* ZrTi4S10 in P-3m1, As substituting for S (site 3 of 5), 1 in 30: rVV10 density of states within about 0.4 eV of the Fermi level 0.308 states/eV per atom
* (10-11) PdAg3 surface in P63/mmc, 10.1 Å thick film: HISS (remark: doubtful: it includes the strain energy of another functional's geometry) surface energy 1.03 J/m2
* Sc4SbTeSeS in P2/m: r2SCAN-L volume 22.0 Å³/atom
* Cd3Hg3Se2Te4 in P1, As replacing Te (4-fold site), 1 of 8 replaced: r2SCAN computed widest gap near the Fermi level 0.555 eV, computed gap between filled and empty levels 0.000 eV